{"compound": "RbAlPH", "space_group": "P63mc", "method": "HSE06", "computed E_gap [eV]": 3.0}
{"compound": "Ni5GeAs", "space_group": "P4/mmm", "method": "AM05", "computed E_gap [eV]": 0.0}
{"compound": "cesium mercury bismuth fluoride CsHgBiF6", "space_group": "P312", "method": "HISS", "computed E_gap [eV]": 5.7}
{"compound": "intermetallic NbVFe", "space_group": "Imma", "system": "under biaxial strain of -1.2% in the (010) plane", "method": "BLYP", "computed E_gap [eV]": 0.0}
{"compound": "Ba2ZrHfO6", "space_group": "P4/mmm", "method": "B1WC", "computed E_gap [eV]": 4.7}
{"compound": "MnO", "space_group": "P42/mmc", "method": "OFR2", "remark": "not the ground state", "computed E_gap [eV]": 0.0, "measured": "MnO (Fm-3m): band gap 3.6 eV (298 K)"}
{"compound": "LuCuSe2", "space_group": "R-3m", "method": "DD-RSH-CAM", "computed E_gap [eV]": 3.2}
{"compound": "LaZnAs", "space_group": "Cmcm", "method": "r²SCAN", "computed E_gap [eV]": 0.0}
{"compound": "As2Se3", "space_group": "P-3m1", "system": "+0.8% biaxial strain in the (0001) plane", "method": "B1WC", "computed E_gap [eV]": 1.0, "measured": "unstrained As2Se3 (amorphous): optical gap 1.76 eV (298 K, Tauc gap)"}
{"compound": "ordered Hg0.5Zn0.5SnSe2", "space_group": "C2/m", "method": "HSE06", "computed E_gap [eV]": 0.0}
{"compound": "Sr3Ag2Mg2P4", "space_group": "P-3m1", "method": "optB88-vdW", "computed E_gap [eV]": 0.3}
{"compound": "HfTiW4", "space_group": "F-43m", "method": "r²SCAN", "computed E_gap [eV]": 0.0}
{"compound": "intermetallic VNi2Ga", "space_group": "Fm-3m", "method": "WC", "computed E_gap [eV]": 0.0}
{"compound": "D022 NbAl3", "space_group": "I4/mmm", "system": "-1.5% uniaxial strain along [100]", "method": "MS-B86bl", "computed E_gap [eV]": 0.0, "measured": "unstrained NbAl3 (phase not stated): band gap 0 eV (metallic, no gap)"}
{"compound": "B2PSb", "space_group": "R3m", "system": "+3% biaxial strain in the (11-20) plane", "method": "GGA-PBEsol", "remark": "doubtful: the gap is so narrow that the bands may be crossed or inverted", "computed E_gap [eV]": 0.0}
{"compound": "cadmium zinc selenide Cd3Zn4Se7", "space_group": "R3m", "system": "under biaxial strain of +1% in the (0001) plane", "method": "HSE06", "computed E_gap [eV]": 1.7}
{"compound": "Hf2Mo3Pt", "space_group": "R-3m", "system": "on the lattice of Hf2Ta3Pt", "method": "HSE06", "computed E_gap [eV]": 0.0}
{"compound": "InGaAlP3", "space_group": "Pmm2", "system": "on the lattice of InGaAlAs3", "method": "HISS", "computed E_gap [eV]": 2.1}
{"compound": "ordered TaMo0.5W0.5C", "space_group": "P3m1", "method": "r²SCAN", "computed E_gap [eV]": 0.0}
{"compound": "ordered W0.75Mo0.25S0.75Se1.25", "space_group": "P3m1", "system": "under biaxial strain of -1% in the (0001) plane", "method": "HISS", "computed E_gap [eV]": 1.2}
{"compound": "MgZnO2", "space_group": "P4/mmm", "method": "HSE06", "computed E_gap [eV]": 3.3, "measured": "Mg0.5Zn0.5O (alloy): band gap 4.5 eV (film, metastable solid solution)"}
{"compound": "Ra2Mg4Se5S", "space_group": "C2", "method": "HSE06", "computed E_gap [eV]": 2.7}
{"compound": "ordered In0.75Ga0.25P0.75As0.25", "space_group": "Amm2", "system": "+3% equibiaxial strain in (001), other strain components zero", "method": "evGW0@r2SCAN", "computed E_gap [eV]": 0.8}
{"compound": "intermetallic LuPd2Ag", "space_group": "C2/m", "method": "GGA-PBEsol", "computed E_gap [eV]": 0.0}